DFT results

Compound  Case  Functional  Remark  Result
amorphous mixed oxide of indium, gallium and zinc in the atomic proportions 1:4:1  O atom (bonded to 3 Ga; 2.84 Å from the defect) at an O vacancy (charge +2; the missing O was bonded to 3 Ga; nearest metals Ga at 2.4 Å, Ga at 2.7 Å, Ga at 2.9 Å, Ga at 3.3 Å and Ga at 3.5 Å)  r2SCAN  such values missed their lab check; a learned potential made the glass  oxygen-17 quadrupolar coupling C_Q 4.74 MHz; electric field gradient asymmetry parameter 0.34
amorphous In-Ga-Zn oxide (In:Ga:Zn = 1:1:2)  O atom (bonded to 1 In, 1 Ga and 2 Zn; 3.94 Å from the defect) at interstitial H (charge -1; as a hydroxyl; nearest metals Zn at 2.5 Å, Zn at 2.6 Å, Ga at 2.7 Å, In at 2.9 Å and Zn at 3.0 Å)  HSE06 on r2SCAN geometries  such values missed their lab check; a learned potential made the glass; metals trap two of the electrons, and in HSE06 such forms are almost never as stable as charge +1; includes a lasting rearrangement of the glass  oxygen-17 quadrupolar coupling C_Q 3.29 MHz